We ran PBEsol on r2SCAN+rVV10 geometries on an isolated slab with 6 metal-atom layers built from bulk P21/c ZrO2 in the (001) orientation (2×1 cell, bare, doped with 1 Ti for Zr per 54 Å² cell, dopants in the middle layers) (remark: not checked against measurements) and found that its energy to dissolve rutile TiO2 in the host and precipitate monoclinic ZrO2 is 0.256 eV per Ti and its magnitude of the doping-induced change in the vacuum-level step is 0.04 eV.